## bare W(110) slab, reaction MoO2Br2 → MoO2Br* + Br* at a full inhibitor layer of (dimethylamino)trimethylsilane (bound by SiMe3(NMe2) → SiC5H14N* + ½ H2; 2.0 per nm²), less one molecule per cell,, 1.48 nm² cell
r²SCAN+rVV10 results
reacting Mo-Br distance at the transition state: 3.86 Å
reacting Mo-W distance at the transition state: 3.07 Å
reacting Br-W distance at the transition state: 2.59 Å